First-principles data

| crystal | space group | functional | longest distance from Sn to its first shell of neighbours [Å] |
|---|---|---|---|
| Ag5NiSn2 | Pmm2 | DFT (LDA) | 3.012 |